At the r²SCAN level, Mg3Al13 (space group No. 38) shows a n(Al 3p) per atom summed over filled states of 2.2 and a band center ε_3p − E_F of occupied Al states of -4.04 eV.
At the r²SCAN level, CuGaO2 (space group No. 122) shows a n(Cu 3d) per atom summed over filled states of 9.8, a band center ε_3d − E_F of occupied Cu states of -0.84 eV, a n(Ga 4s) per atom summed over filled states of 0.5, a band center ε_4s − E_F of occupied Ga states of -8.40 eV, a n(Ga 4p) per atom summed over filled states of 0.8 and a band center ε_4p − E_F of occupied Ga states of -6.25 eV.